Compound; Space group; Case; Method; Result
C10H10Br4; P21/c; at 2 GPa; r2SCAN+D3(BJ); lowest zone-centre optic mode frequency (negative when imaginary) 35.00 cm⁻¹
SbGaO₃; Pm-3m; -; MACE-MPA-0 (machine-learned potential); lowest zone-centre optic mode frequency (negative when imaginary) -260.6 cm⁻¹
C₄H₃BrN₂; P2₁/c; pressure: 3 GPa; r2SCAN+D3(BJ); lowest zone-centre optic mode frequency (negative when imaginary) 34.47 cm⁻¹
C₆H₇NO₃; P2₁/m; pressure: 1.5 GPa; rVV10; lowest zone-centre optic mode frequency (negative when imaginary) 59.68 cm⁻¹
Fe3Co5Pd2; P3m1; -; EAM (force field); lowest zone-centre optic mode frequency (negative when imaginary) 32.94 cm⁻¹
Ca2Ni3As; R-3m; -; PET-OMat-S (machine-learned potential); lowest zone-centre optic mode frequency (negative when imaginary) 105.6 cm⁻¹
CaAgF₄; I4/mcm; -; SevenNet-l3i5 (machine-learned potential); lowest zone-centre optic mode frequency (negative when imaginary) 84.14 cm⁻¹
PbZnTe2; P4/mmm; -; MACE-MPA-0 (machine-learned potential); lowest zone-centre optic mode frequency (negative when imaginary) -80.26 cm⁻¹
BaLa2PdO5; P4/mbm; -; SevenNet-0 (machine-learned potential); lowest zone-centre optic mode frequency (negative when imaginary) 67.07 cm⁻¹
C₂H₄N₄; P2₁/c; pressure: 1 GPa; rVV10; lowest zone-centre optic mode frequency (negative when imaginary) 40.46 cm⁻¹
K₂FeSe₂O₆; R-3m; -; MACE-MPA-0 (machine-learned potential); lowest zone-centre optic mode frequency (negative when imaginary) -38.76 cm⁻¹
NaInAsH; P6₃mc; -; MACE-MPA-0 (machine-learned potential); lowest zone-centre optic mode frequency (negative when imaginary) 36.65 cm⁻¹
CdMg₅S₅Se; P3m1; -; PBEsol; "lowest zone-centre optic mode frequency (negative when imaginary) 32.30 cm⁻¹; ε_∞ (isotropic average) 4.524; zero-frequency electronic refractive index (directional average) 2.127; n_e − n_o 0.012"
C14H8Te2; P21/c; -; rVV10; lowest zone-centre optic mode frequency (negative when imaginary) 21.80 cm⁻¹
Cr₃Sn; Pm-3n; -; MACE-MPA-0 (machine-learned potential); lowest zone-centre optic mode frequency (negative when imaginary) 79.93 cm⁻¹
Cd₂Si; Fm-3m; -; PET-OMAD-S (machine-learned potential); lowest zone-centre optic mode frequency (negative when imaginary) 104.2 cm⁻¹
SrCaSb; I4/mmm; -; PET-MAD-S 1.6 (machine-learned potential); lowest zone-centre optic mode frequency (negative when imaginary) 67.51 cm⁻¹
La₂PdCuSi₄; Amm2; -; MACE-MPA-0 (machine-learned potential); lowest zone-centre optic mode frequency (negative when imaginary) 48.39 cm⁻¹
ZrCo₅; P6/mmm; -; EAM (force field); lowest zone-centre optic mode frequency (negative when imaginary) -119.5 cm⁻¹
In₂CdTe₂; P2₁/m; -; PET-OMAD-S (machine-learned potential); lowest zone-centre optic mode frequency (negative when imaginary) 16.44 cm⁻¹
Re₅Al; Cmmm; -; PBEsol; lowest zone-centre optic mode frequency (negative when imaginary) 66.35 cm⁻¹
Zr5NiZn4; P4/mmm; -; MACE-MPA-0 (machine-learned potential); lowest zone-centre optic mode frequency (negative when imaginary) 46.16 cm⁻¹
V₂MoGe₂; P4/mbm; -; PBEsol; lowest zone-centre optic mode frequency (negative when imaginary) 87.57 cm⁻¹
Hg7Se5Te2; R3m; -; MACE-MPA-0 (machine-learned potential); lowest zone-centre optic mode frequency (negative when imaginary) 14.51 cm⁻¹
K2BaPtO4; I-4m2; -; SevenNet-0 (machine-learned potential); lowest zone-centre optic mode frequency (negative when imaginary) 69.42 cm⁻¹
Fe8Rh3Mn2Ni3; Amm2; -; MACE-MPA-0 (machine-learned potential); lowest zone-centre optic mode frequency (negative when imaginary) 73.48 cm⁻¹
Mg₂GeO₄; I-42d; -; MACE-MPA-0 (machine-learned potential); lowest zone-centre optic mode frequency (negative when imaginary) 109.7 cm⁻¹
Ag3PTe4; P-43m; -; PBEsol; lowest zone-centre optic mode frequency (negative when imaginary) 17.55 cm⁻¹
BaCu₂Ga₅; Immm; -; SevenNet-0 (machine-learned potential); lowest zone-centre optic mode frequency (negative when imaginary) 46.58 cm⁻¹
Ba₂RuZnN; P4/mmm; -; SevenNet-0 (machine-learned potential); lowest zone-centre optic mode frequency (negative when imaginary) 26.39 cm⁻¹
WPt₆Ti₅; Cmmm; -; PBEsol; lowest zone-centre optic mode frequency (negative when imaginary) 73.32 cm⁻¹
ZrPd₂Sb; P6₃/mmc; -; PET-OMat-S (machine-learned potential); lowest zone-centre optic mode frequency (negative when imaginary) 55.45 cm⁻¹